First-principles data

Within transition-state theory on HSE06-D3(BJ)//r2SCAN+rVV10, the etch step (*O)2SiF2 + CHF3(g) → (*O)SiF3 + *OCHF2 (CHF3 breaking the Si-O back bond; once the site has reacted with 1 HF) on α-cristobalite SiO2 cut along the (101) plane and hydroxylated to 4.9 Q³ Si–OH groups per nm² (cell area 1.63 nm²) (remark: r2SCAN+rVV10 missed its lab check on barriers) is found to have a log10 of the forward rate per vacant site (s⁻¹) from the gas at a reactant partial pressure of 1 Torr and 25 °C of -39.2, a log10 of the forward rate per vacant site (s⁻¹) from the gas at a reactant partial pressure of 1 Torr and 250 °C of -21.8, a log10 of the forward rate per vacant site (s⁻¹) from the gas at a reactant partial pressure of 1 Torr and 600 °C of -12.3, a log₁₀ of the surface reaction rate constant k (s⁻¹) from the adsorbed state at 25 °C of -31.7 and a log₁₀ of the surface reaction rate constant k (s⁻¹) from the adsorbed state at 250 °C of -13.2.
Within transition-state theory on r2SCAN+rVV10, the reaction Ge2H6(g) → Ge2H5* + H* (dissociative adsorption) at two neighbouring atoms of a step's edge (bare Si and bare Si) on otherwise H-passivated Si(001)-2×1 surface with non-rebonded SB steps (4.73 nm² supercell) (remark: this method missed its lab check on barriers; a barrierless path may exist; a spin crossing wasn't calculated) is found to have a log10 of the rate in s⁻¹ per unoccupied site for gas-phase reactant at 1 Torr crossing the barrier at 400 °C of 3.0, a log10 of the rate in s⁻¹ per unoccupied site for gas-phase reactant at 1 Torr crossing the barrier at 600 °C of 2.8, a log10 of the rate in s⁻¹ per unoccupied site for gas-phase reactant at 1 Torr crossing the barrier at 800 °C of 2.6, a log10 of the rate in s⁻¹ per unoccupied site for gas-phase reactant at 1 Torr crossing the barrier at 1000 °C of 2.6, a log10 k (s⁻¹) for barrier crossing from the adsorbed state, 400 °C of 12.1 and a log10 k (s⁻¹) for barrier crossing from the adsorbed state, 600 °C of 12.2.